formula; space group; case; functional; result
TaSn; P213; -; PET-OMat-S (machine-learned potential); volume per atom 20.3 Å^3/atom
MgP2; I4122; -; SCAN; formation energy from the elements -0.47 eV per atom
CsKTa2O6; Fm-3m; -; BLYP; me* 0.40 m_0
AgNNi₃; Pm3̄m; +1.5% (001) biaxial strain; DFT-HSE06; "electronic density of states near the Fermi level (within about 0.2 eV) 0.212 states/eV per atom; spin polarization ratio near the Fermi energy 6.44 %; largest atomic spin magnetic moment 0.575 Bohr magnetons; energy difference ΔE with respect to the unstrained lattice 1.534 meV atom⁻¹; mean in-plane normal stress in the tension-positive convention 2.877 GPa"